Calculated properties

compound, case, theory, remark, result
the gas-phase reaction MoOF4 + Si(NH2)4 → MoO(NH2)F3 + SiF(NH2)3, second reactant: a molecular model of an amino group; surface modeled: silicon nitride, ωB97X-D3(BJ), -, Mo–F interatomic distance for the bond that reacts in the first reactant 1.84 angstrom; MBO of the reacting Mo–F bond in reactant 1 0.90; Hirshfeld atomic charge on molybdenum in reactant 1 1.13 e; length of the reacting Si–N bond in the second reactant 1.72 angstrom; Mayer bond order of the reacting Si-N bond in the second reactant 1.18; q_Hirshfeld(Si) in reactant 2 0.46 e
TS for the gas-phase reaction of MoF6 with C6H5OH to give Mo(OC6H5)F5 and HF, "singlet path; second reactant: a molecular model of a phenolic hydroxyl; surface modeled: an oxidised carbon mask, or a resist", ωB97X-D3(BJ), -, bond-breaking Mo···F distance 2.23 angstrom; Mayer bond order of the breaking Mo–F bond 0.47; bond-breaking H···O distance 1.28 angstrom; Mayer bond order of the breaking H–O bond 0.34; bond-forming Mo···O distance 2.06 angstrom; MBO of the forming Mo–O bond 0.71
the gas-phase ligand exchange MoO2F2 + Al(C2H5)3 → MoO2(C2H5)F + Al(C2H5)2F, -, ωB97X-D3(BJ), -, Mo–F interatomic distance for the bond that reacts in the first reactant 1.84 angstrom; MBO of the reacting Mo–F bond in reactant 1 0.82; Hirshfeld atomic charge on molybdenum in reactant 1 1.10 e; length of the reacting Al–C bond in the second reactant 1.96 angstrom; Mayer bond order of the reacting Al-C bond in the second reactant 1.03; q_Hirshfeld(Al) in reactant 2 0.57 e
TS for the homogeneous vapor-phase exchange of ligands that converts MoF5 and SiH2Cl2 into MoClF4 and SiH2ClF, on the doublet surface, ωB97X-D3(BJ), -, bond-breaking Mo···F distance 2.09 angstrom; Mayer bond order of the breaking Mo–F bond 0.35; bond-breaking Si···Cl distance 2.43 angstrom; Mayer bond order of the breaking Si–Cl bond 0.54; bond-forming Mo···Cl distance 2.41 angstrom; MBO of the forming Mo–Cl bond 0.73
transition state of the gas-phase reaction MoOF4 + Si(OH)3(Si(OH)3) → MoO(Si(OH)3)F3 + SiF(OH)3, "singlet path; second reactant: a molecular model of an oxygen vacancy, which is an Si-Si bond; surface modeled: silica", ωB97X-V, "another of the model's groups binds in the highest saddle, which may lie too low", bond-breaking Mo···F distance 2.34 angstrom; Mayer bond order of the breaking Mo–F bond 0.21; length of the breaking Si–Si bond 2.55 angstrom; Mayer bond order (MBO) of the Si–Si bond being broken 0.64; bond-forming Mo···Si distance 3.03 angstrom; MBO of the forming Mo–Si bond 0.27
post-reaction complex of the ligand exchange MoF6 + AlCl3 → MoClF5 + AlCl2F in the gas phase, multiplicity: singlet, ωB97X-D3(BJ), -, r(Mo–F) of the scissile bond 2.17 angstrom; Mo-F MBO (bond broken on reaction) 0.39; r(Al–Cl) of the scissile bond 3.45 angstrom; Al-Cl MBO (bond broken on reaction) 0.00; Mo–Cl separation for the bond created by the reaction 2.21 angstrom; MBO of the Mo–Cl bond that forms in the reaction 1.37
intermediate in the gas-phase exchange of ligands between MoF6 and BCl3 to give MoClF5 and BCl2F, "singlet state, old and new bonds both present", ωB97X-D3(BJ), -, r(Mo–F) of the scissile bond 2.23 angstrom; Mo-F MBO (bond broken on reaction) 0.32; r(B–Cl) of the scissile bond 2.01 angstrom; B-Cl MBO (bond broken on reaction) 0.68; Mo–Cl separation for the bond created by the reaction 2.50 angstrom; MBO of the Mo–Cl bond that forms in the reaction 0.78
the reactant complex of the gas-phase reaction MoOF4 + Si(NH2)4 → MoO(NH2)F3 + SiF(NH2)3, singlet; second reactant: a molecular model of an amino group; surface modeled: silicon nitride, ωB97X-D3(BJ), -, r(Mo–F) of the scissile bond 1.86 angstrom; Mo-F MBO (bond broken on reaction) 0.86; r(Si–N) of the scissile bond 1.79 angstrom; Si-N MBO (bond broken on reaction) 0.93; Mo–N separation for the bond created by the reaction 2.40 angstrom; MBO of the Mo–N bond that forms in the reaction 0.42